DFT results

SiC (110) (F-43m)/BaMg2P2 (0001) (P-3m1), coincidence cell 3 by r2SCAN+rVV10 with HSE06 band edges -> valence-band offset (SiC minus BaMg2P2) -0.0744 eV, conduction-band offset (SiC minus BaMg2P2) 0.393 eV
Ta (110) (Im-3m) grown on Ca2Ga2O5 (110) (Ima2) by r2SCAN+rVV10 (remark: this method failed a lab check: work of separation) -> ideal work of separation (W_sep) 1.75 J/m²
monolayer MoSe2 on PdBi2 by r2SCAN+rVV10 -> unrelaxed work of adhesion 0.366 J/m², interfacial spacing 3.46 Å, work function Φ of the contact 3.81 eV, vacuum level shift on adding the 2D layer 0.428 eV
Fm-3m NbN(100) on P4/nmm LaOCl(001) by r2SCAN+rVV10 with HSE06 band edges (remark: this method failed a lab check: a barrier's change between two metals on one substrate) -> Schottky barrier to the conduction band 0.769 eV, Schottky barrier to the valence band 4.83 eV
two-layer NbOsTe4 slab by r2SCAN+rVV10 -> normal stiffness 57.7 GPa/nm, shear stiffness K_s 25.0 GPa/nm, vertical separation Δz from the lower layer's top atom to the upper layer's bottom atom 2.56 Å
MgPd (111) (Pm-3m) grown on Ta2N (0001) (P-31m) by r2SCAN+rVV10 -> ideal work of separation (W_sep) 3.63 J/m², shortest interatomic distance across the interface 2.50 Å, work function of MgPd minus that of Ta2N -0.528 eV
WS2 (0001) (P63/mmc) grown on MoSe2 (0001) (P63/mmc) by r2SCAN+rVV10 -> ideal work of separation (W_sep) 0.356 J/m², shortest interatomic distance across the interface 3.67 Å, interface dipole Δ 0.0383 eV
I4/m Hf5Te4(110) on C2/c Bi2Ti4O11(100) by r2SCAN+rVV10 with HSE06 band edges (remark: this method failed a lab check: a barrier's change between two metals on one substrate) -> Schottky barrier to the conduction band 0.454 eV, Schottky barrier to the valence band 3.10 eV